DFT results

compound & symmetry & theory & remark & volume [Å^3/atom] \\
\hline
CuAgO & Cmme & LDA & doubtful: it relaxed to a cell whose proportions differ from the given one's by over 8% & 14.0 \\